According to r2SCAN, Nb4C5 (space group Pm, no. 6) (spin-restricted) has a formation energy of -0.29 eV per atom. According to r2SCAN+rVV10, KS6 (space group P1, no. 1) has a formation energy of -0.33 eV per atom. At the r2SCAN+rVV10 level, AgZn4S4Cl (space group P213, no. 198) shows a formation energy of -0.85 eV per atom. At the r2SCAN level, Ho3ScBe4Si4 (space group P-3m1, no. 164) shows a formation energy of -0.68 eV per atom.